At the PBEsol level, MgZrN2 (R-3m) (-1% biaxial strain in the (0001) plane) shows an energy relative to the unstrained structure of 3.831 meV atom⁻¹ and a mean in-plane stress σ∥ (positive = tensile) of -5.266 GPa.